{"compound": "TiAgIn", "space_group": "No. 63", "method": "r2SCAN", "density of states at the Fermi level [per eV per atom]": 0.42}
{"compound": "Ra2ThO4", "space_group": "Pbam", "method": "r2SCAN", "shortest Th–O distance [Å]": 2.28, "shortest Ra–O distance [Å]": 2.77}
{"compound": "Fr2KI3", "space_group": "No. 164", "method": "r2SCAN", "non-SOC r2SCAN band gap [eV]": 4.19}
{"compound": "CaCuSiO4·H2O", "space_group": "P21/c", "method": "r2SCAN", "electron density-of-states effective mass [m_e]": 13, "effective density of states in the conduction band at 300 K [cm⁻³]": 1.2e+21, "ΔE to next CB (same spin) [eV]": 0.00, "valence-band hole effective mass [m_e]": 22, "density of states effective mass of holes [m_e]": 9.4, "effective density of states at the valence band edge at 300 K [cm⁻³]": 7.3e+20}